DFT results

CuFe<sub>4</sub>Zr in F-43m, #216
functional: DFT (r2SCAN)
d ln M/d ln V: 0.88
K: 143 GPa

Cr<sub>2</sub>GaBaO<sub>8</sub> in P-3, #147
functional: r²SCAN+U
d ln M/d ln V: -0.05
K: 36.3 GPa